{"formula": "iridium aluminum silicide (Ir2Al8Si)", "sg": "C2/m, No. 12", "xc": "r2SCAN", "field gradient Vzz (Si) [×10²¹ V/m²]": -2.48, "field gradient's asymmetry (Si)": 0.86}
{"formula": "Sr3ScAs3", "sg": "Pnma", "xc": "r2SCAN+rVV10", "bulk over shear modulus": 1.76, "longitudinal sound speed [km/s]": 4.22, "transverse sound speed [km/s]": 2.40, "mean sound speed [km/s]": 2.66, "Debye temperature [K]": 257, "minimum lattice thermal conductivity [W/(m K)]": 0.53}
{"formula": "Ca4AuBiO", "sg": "I4mm", "xc": "r2SCAN+rVV10", "permittivity at 633 nm (ε1)": 6.2, "permittivity at 633 nm (ε2)": 3.4}
{"formula": "iron palladium platinum phosphide (FePd4PtP)", "sg": "P4/mmm, No. 123", "xc": "r2SCAN", "resistivity times mean free path along worst axis [×10⁻¹⁶ Ω m²]": 46.1}
{"formula": "intermetallic MoRh2Al8", "sg": "Immm, No. 71", "xc": "r2SCAN", "permittivity at 633 nm (ε1)": 12, "permittivity at 633 nm (ε2)": 14}
{"formula": "Ti2CO", "sg": "I4_1/amd, No. 141", "xc": "r2SCAN", "volume [Å³ per atom]": 10}
{"formula": "lanthanum rhodium ruthenium oxide (La2RhRuO8)", "sg": "P-1, No. 2", "xc": "r2SCAN", "elastic constant (C44) [GPa]": 62.0, "elastic constant (C55) [GPa]": 50.7, "elastic constant (C66) [GPa]": 62.5, "elastic constant (C14) [GPa]": 1.9, "elastic constant (C15) [GPa]": 21.9, "elastic constant (C16) [GPa]": 5.9}
{"formula": "intermetallic Sc5MgIn2", "sg": "Amm2, No. 38", "xc": "r2SCAN", "states at the Fermi level per eV per atom of its element (Sc 3d)": 0.99, "states at the Fermi level per eV per atom of its element (In 5s)": 0.009, "states at the Fermi level per eV per atom of its element (In 5p)": 0.21}
{"formula": "intermetallic GdCuSn", "sg": "P6_3mc, No. 186", "xc": "r2SCAN", "calculated band gap with spin-orbit coupling [eV]": 0.00}
{"formula": "Cs2Na2B10O17", "sg": "C2/c, No. 15", "xc": "r2SCAN", "elastic constant (C11) [GPa]": 68.8, "elastic constant (C12) [GPa]": 6.0, "elastic constant (C13) [GPa]": 29.7, "elastic constant (C22) [GPa]": 128, "elastic constant (C23) [GPa]": 17.8, "elastic constant (C33) [GPa]": 86.0}
{"formula": "intermetallic EuY2Cu2Al7", "sg": "R-3m, No. 166", "xc": "r2SCAN", "field gradient Vzz (Eu) [×10²¹ V/m²]": 6.06, "field gradient's asymmetry (Eu)": 0.02, "quadrupole coupling size (Eu) [MHz]": 132, "highest NQR line (Eu) [MHz]": 39.7, "field gradient Vzz (Y) [×10²¹ V/m²]": 1.43, "field gradient's asymmetry (Y)": 0.07}
{"formula": "intermetallic SrCa2Pd6Pt3", "sg": "R-3m, No. 166", "xc": "r2SCAN", "resistivity times mean free path along worst axis [×10⁻¹⁶ Ω m²]": 23.6}